Simulation summary

LAK + Boltzmann transport with a constant mean free path gives tetragonal Cu₂SrSb₂ [P4/nmm] (r2SCAN-relaxed structure) (remark: not checked against measurements) a transverse orbital magnetoresistance ratio averaged over three axes for field times mean free path of 100 T nm of 4.0 %, a transverse orbital magnetoresistance ratio averaged over three axes for field times mean free path of 1000 T nm of 120 %, an ordinary (orbital) longitudinal magnetoresistance averaged over three axes at a field–mean-free-path product of 100 T nm of 0.54 % and an ordinary (orbital) longitudinal magnetoresistance averaged over three axes at a field–mean-free-path product of 1000 T nm of 7.8 %.

r2SCAN + Boltzmann transport with a constant mean free path predicts that orthorhombic GaPd₂La [Pnma] (r2SCAN-relaxed structure, c < b < a) (remark: not checked against measurements) has a transverse orbital magnetoresistance ratio averaged over three axes for field times mean free path of 100 T nm of 3.0 %, a transverse orbital magnetoresistance ratio averaged over three axes for field times mean free path of 1000 T nm of 74 %, an ordinary (orbital) longitudinal magnetoresistance averaged over three axes at a field–mean-free-path product of 100 T nm of 1.2 % and an ordinary (orbital) longitudinal magnetoresistance averaged over three axes at a field–mean-free-path product of 1000 T nm of 25 %.

PBEsol + Boltzmann transport with a constant mean free path gives cubic PbCdNa₂ [F4̄3m] (r2SCAN-relaxed structure) (remark: not checked against measurements) a transverse orbital magnetoresistance ratio averaged over three axes for field times mean free path of 100 T nm of 3.8 %, a transverse orbital magnetoresistance ratio averaged over three axes for field times mean free path of 1000 T nm of 120 %, an ordinary (orbital) longitudinal magnetoresistance averaged over three axes at a field–mean-free-path product of 100 T nm of 3.9 % and an ordinary (orbital) longitudinal magnetoresistance averaged over three axes at a field–mean-free-path product of 1000 T nm of 70 %.

HSE06 + Boltzmann transport with a constant mean free path gives AlB2-type yttrium disilicide (r2SCAN-relaxed structure) (remark: not checked against measurements; the lattice has imaginary phonons at 295 K in one or more functionals) a transverse orbital magnetoresistance ratio averaged over three axes for field times mean free path of 100 T nm of 1.2 %, a transverse orbital magnetoresistance ratio averaged over three axes for field times mean free path of 1000 T nm of 34 %, an ordinary (orbital) longitudinal magnetoresistance averaged over three axes at a field–mean-free-path product of 100 T nm of 0.86 % and an ordinary (orbital) longitudinal magnetoresistance averaged over three axes at a field–mean-free-path product of 1000 T nm of 19 %.

LAK + Boltzmann transport with a constant mean free path predicts that Sr2Rh [Fm-3m] (r2SCAN structure) (remark: not checked against measurements; the lattice has imaginary phonons at 295 K in one or more functionals) has a transverse orbital magnetoresistance ratio averaged over three axes for field times mean free path of 100 T nm of 0.38 %, a transverse orbital magnetoresistance ratio averaged over three axes for field times mean free path of 1000 T nm of 23 %, an ordinary (orbital) longitudinal magnetoresistance averaged over three axes at a field–mean-free-path product of 100 T nm of 0.62 % and an ordinary (orbital) longitudinal magnetoresistance averaged over three axes at a field–mean-free-path product of 1000 T nm of 27 %.

r2SCAN+SOC + Boltzmann transport with a constant mean free path gives hexagonal Ni₁₂Lu₂P₇ [P6̄] (r2SCAN-relaxed structure) (remark: not checked against measurements) a transverse orbital magnetoresistance ratio averaged over three axes for field times mean free path of 100 T nm of 2.5 %, a transverse orbital magnetoresistance ratio averaged over three axes for field times mean free path of 1000 T nm of 79 %, an ordinary (orbital) longitudinal magnetoresistance averaged over three axes at a field–mean-free-path product of 100 T nm of 1.3 % and an ordinary (orbital) longitudinal magnetoresistance averaged over three axes at a field–mean-free-path product of 1000 T nm of 25 %.

LAK + Boltzmann transport with a constant mean free path gives orthorhombic Nb₅B₆ [Cmmm] (r2SCAN-relaxed structure, a < c < b) (remark: not checked against measurements) a transverse orbital magnetoresistance ratio averaged over three axes for field times mean free path of 100 T nm of 2.2 %, a transverse orbital magnetoresistance ratio averaged over three axes for field times mean free path of 1000 T nm of 53 %, an ordinary (orbital) longitudinal magnetoresistance averaged over three axes at a field–mean-free-path product of 100 T nm of 0.88 % and an ordinary (orbital) longitudinal magnetoresistance averaged over three axes at a field–mean-free-path product of 1000 T nm of 15 %.

r2SCAN + Boltzmann transport with a constant mean free path gives A15 IrMo₃ (r2SCAN-relaxed structure) (remark: not checked against measurements; the lattice has imaginary phonons at 295 K in one or more functionals) a transverse orbital magnetoresistance ratio averaged over three axes for field times mean free path of 100 T nm of 4.2 %, a transverse orbital magnetoresistance ratio averaged over three axes for field times mean free path of 1000 T nm of 75 %, an ordinary (orbital) longitudinal magnetoresistance averaged over three axes at a field–mean-free-path product of 100 T nm of 2.0 % and an ordinary (orbital) longitudinal magnetoresistance averaged over three axes at a field–mean-free-path product of 1000 T nm of 20 %.

r2SCAN+SOC + Boltzmann transport with a constant mean free path gives cubic Ga₃Lu [Pm3̄m] (r2SCAN-relaxed structure) (remark: not checked against measurements) a transverse orbital magnetoresistance ratio averaged over three axes for field times mean free path of 100 T nm of 1.5 %, a transverse orbital magnetoresistance ratio averaged over three axes for field times mean free path of 1000 T nm of 37 %, an ordinary (orbital) longitudinal magnetoresistance averaged over three axes at a field–mean-free-path product of 100 T nm of 1.1 % and an ordinary (orbital) longitudinal magnetoresistance averaged over three axes at a field–mean-free-path product of 1000 T nm of 22 %.

LAK + Boltzmann transport with a constant mean free path predicts that α-lanthanum metal (r2SCAN-relaxed structure) (remark: not checked against measurements; the structure isn't fully relaxed; the lattice has imaginary phonons at 295 K in one or more functionals) has a transverse orbital magnetoresistance ratio averaged over three axes for field times mean free path of 100 T nm of 3.9 %, a transverse orbital magnetoresistance ratio averaged over three axes for field times mean free path of 1000 T nm of 59 %, an ordinary (orbital) longitudinal magnetoresistance averaged over three axes at a field–mean-free-path product of 100 T nm of 2.2 % and an ordinary (orbital) longitudinal magnetoresistance averaged over three axes at a field–mean-free-path product of 1000 T nm of 30 %.

r2SCAN + Boltzmann transport with a constant mean free path gives η2-AlCu (r2SCAN-relaxed structure, b < c < a) (remark: not checked against measurements) a transverse orbital magnetoresistance ratio averaged over three axes for field times mean free path of 100 T nm of 1.7 %, a transverse orbital magnetoresistance ratio averaged over three axes for field times mean free path of 1000 T nm of 33 %, an ordinary (orbital) longitudinal magnetoresistance averaged over three axes at a field–mean-free-path product of 100 T nm of 0.88 % and an ordinary (orbital) longitudinal magnetoresistance averaged over three axes at a field–mean-free-path product of 1000 T nm of 17 %.

r2SCAN+SOC + Boltzmann transport with a constant mean free path gives koutekite (Cu₅As₂) (at the r2SCAN equilibrium geometry, lattice constants ordered c < a < b) (remark: not checked against measurements) a transverse orbital magnetoresistance ratio averaged over three axes for field times mean free path of 100 T nm of 2.6 %, a transverse orbital magnetoresistance ratio averaged over three axes for field times mean free path of 1000 T nm of 64 %, an ordinary (orbital) longitudinal magnetoresistance averaged over three axes at a field–mean-free-path product of 100 T nm of 2.0 % and an ordinary (orbital) longitudinal magnetoresistance averaged over three axes at a field–mean-free-path product of 1000 T nm of 38 %.

LAK + Boltzmann transport with a constant mean free path gives orthorhombic IrZrSi [Pnma] (geometry optimized at the r²SCAN level, axis convention b < a < c) (remark: not checked against measurements) a transverse orbital magnetoresistance ratio averaged over three axes for field times mean free path of 100 T nm of 1.1 %, a transverse orbital magnetoresistance ratio averaged over three axes for field times mean free path of 1000 T nm of 34 %, an ordinary (orbital) longitudinal magnetoresistance averaged over three axes at a field–mean-free-path product of 100 T nm of 0.76 % and an ordinary (orbital) longitudinal magnetoresistance averaged over three axes at a field–mean-free-path product of 1000 T nm of 19 %.

HSE06 + Boltzmann transport with a constant mean free path gives tetragonal Ga₄Ca [I4/mmm] (r2SCAN-relaxed structure) (remark: not checked against measurements) a transverse orbital magnetoresistance ratio averaged over three axes for field times mean free path of 100 T nm of 4.2 %, a transverse orbital magnetoresistance ratio averaged over three axes for field times mean free path of 1000 T nm of 71 %, an ordinary (orbital) longitudinal magnetoresistance averaged over three axes at a field–mean-free-path product of 100 T nm of 2.5 % and an ordinary (orbital) longitudinal magnetoresistance averaged over three axes at a field–mean-free-path product of 1000 T nm of 30 %.

r2SCAN+SOC + Boltzmann transport with a constant mean free path predicts that orthorhombic PdTiSi [Pnma] (geometry optimized at the r²SCAN level, axis convention b < a < c) (remark: not checked against measurements) has a transverse orbital magnetoresistance ratio averaged over three axes for field times mean free path of 100 T nm of 5.0 %, a transverse orbital magnetoresistance ratio averaged over three axes for field times mean free path of 1000 T nm of 170 %, an ordinary (orbital) longitudinal magnetoresistance averaged over three axes at a field–mean-free-path product of 100 T nm of 0.71 % and an ordinary (orbital) longitudinal magnetoresistance averaged over three axes at a field–mean-free-path product of 1000 T nm of 10 %.

LAK + Boltzmann transport with a constant mean free path predicts that CaAl2Ge2 [P-3m1] (r2SCAN structure) (remark: not checked against measurements; its Fermi surface is small, so slight doping could change this greatly) has a transverse orbital magnetoresistance ratio averaged over three axes for field times mean free path of 100 T nm of 8.0 %, a transverse orbital magnetoresistance ratio averaged over three axes for field times mean free path of 1000 T nm of 330 %, an ordinary (orbital) longitudinal magnetoresistance averaged over three axes at a field–mean-free-path product of 100 T nm of 2.3 % and an ordinary (orbital) longitudinal magnetoresistance averaged over three axes at a field–mean-free-path product of 1000 T nm of 20 %.

HSE06 + Boltzmann transport with a constant mean free path gives cubic Ga₃RuY [Pm3̄m] (r2SCAN-relaxed structure) (remark: not checked against measurements) a transverse orbital magnetoresistance ratio averaged over three axes for field times mean free path of 100 T nm of 2.3 %, a transverse orbital magnetoresistance ratio averaged over three axes for field times mean free path of 1000 T nm of 45 %, an ordinary (orbital) longitudinal magnetoresistance averaged over three axes at a field–mean-free-path product of 100 T nm of 0.87 % and an ordinary (orbital) longitudinal magnetoresistance averaged over three axes at a field–mean-free-path product of 1000 T nm of 12 %.

HSE06 + Boltzmann transport with a constant mean free path predicts that BaCu2As2 [I4/mmm] (r2SCAN structure) (remark: not checked against measurements) has a transverse orbital magnetoresistance ratio averaged over three axes for field times mean free path of 100 T nm of 1.1 %, a transverse orbital magnetoresistance ratio averaged over three axes for field times mean free path of 1000 T nm of 32 %, an ordinary (orbital) longitudinal magnetoresistance averaged over three axes at a field–mean-free-path product of 100 T nm of 0.34 % and an ordinary (orbital) longitudinal magnetoresistance averaged over three axes at a field–mean-free-path product of 1000 T nm of 8.8 %.

HSE06 + Boltzmann transport with a constant mean free path predicts that Hg3NbF6 [P-31m] (r2SCAN structure) (remark: not checked against measurements; without dispersion, so weakly bound layers or chains may lie too far apart) has a transverse orbital magnetoresistance ratio averaged over three axes for field times mean free path of 100 T nm of 0.79 %, a transverse orbital magnetoresistance ratio averaged over three axes for field times mean free path of 1000 T nm of 25 %, an ordinary (orbital) longitudinal magnetoresistance averaged over three axes at a field–mean-free-path product of 100 T nm of 0.098 % and an ordinary (orbital) longitudinal magnetoresistance averaged over three axes at a field–mean-free-path product of 1000 T nm of 3.2 %.

r2SCAN+SOC + Boltzmann transport with a constant mean free path gives tetragonal PdNa₂H₂ [I4/mmm] (r2SCAN-relaxed structure) (remark: not checked against measurements) a transverse orbital magnetoresistance ratio averaged over three axes for field times mean free path of 100 T nm of 2.2 %, a transverse orbital magnetoresistance ratio averaged over three axes for field times mean free path of 1000 T nm of 100 %, an ordinary (orbital) longitudinal magnetoresistance averaged over three axes at a field–mean-free-path product of 100 T nm of 1.4 % and an ordinary (orbital) longitudinal magnetoresistance averaged over three axes at a field–mean-free-path product of 1000 T nm of 18 %.

r2SCAN + Boltzmann transport with a constant mean free path predicts that CaBe2Ge2-type Pt₂SrAs₂ (r2SCAN-relaxed structure) (remark: not checked against measurements) has a transverse orbital magnetoresistance ratio averaged over three axes for field times mean free path of 100 T nm of 2.3 %, a transverse orbital magnetoresistance ratio averaged over three axes for field times mean free path of 1000 T nm of 54 %, an ordinary (orbital) longitudinal magnetoresistance averaged over three axes at a field–mean-free-path product of 100 T nm of 1.2 % and an ordinary (orbital) longitudinal magnetoresistance averaged over three axes at a field–mean-free-path product of 1000 T nm of 16 %.

PBEsol + Boltzmann transport with a constant mean free path gives hexagonal Sn₃Hf₅ [P6₃/mcm] (r2SCAN-relaxed structure) (remark: not checked against measurements) a transverse orbital magnetoresistance ratio averaged over three axes for field times mean free path of 100 T nm of 2.6 %, a transverse orbital magnetoresistance ratio averaged over three axes for field times mean free path of 1000 T nm of 49 %, an ordinary (orbital) longitudinal magnetoresistance averaged over three axes at a field–mean-free-path product of 100 T nm of 1.1 % and an ordinary (orbital) longitudinal magnetoresistance averaged over three axes at a field–mean-free-path product of 1000 T nm of 17 %.

LAK + Boltzmann transport with a constant mean free path predicts that tetragonal PdLaSb₂ [P4/nmm] (r2SCAN-relaxed structure) (remark: not checked against measurements; without dispersion, so weakly bound layers or chains may lie too far apart) has a transverse orbital magnetoresistance ratio averaged over three axes for field times mean free path of 100 T nm of 3.3 %, a transverse orbital magnetoresistance ratio averaged over three axes for field times mean free path of 1000 T nm of 81 %, an ordinary (orbital) longitudinal magnetoresistance averaged over three axes at a field–mean-free-path product of 100 T nm of 1.5 % and an ordinary (orbital) longitudinal magnetoresistance averaged over three axes at a field–mean-free-path product of 1000 T nm of 21 %.

r2SCAN + Boltzmann transport with a constant mean free path gives C15 V₂Ta (r2SCAN-relaxed structure) (remark: not checked against measurements) a transverse orbital magnetoresistance ratio averaged over three axes for field times mean free path of 100 T nm of 2.9 %, a transverse orbital magnetoresistance ratio averaged over three axes for field times mean free path of 1000 T nm of 60 %, an ordinary (orbital) longitudinal magnetoresistance averaged over three axes at a field–mean-free-path product of 100 T nm of 1.4 % and an ordinary (orbital) longitudinal magnetoresistance averaged over three axes at a field–mean-free-path product of 1000 T nm of 20 %.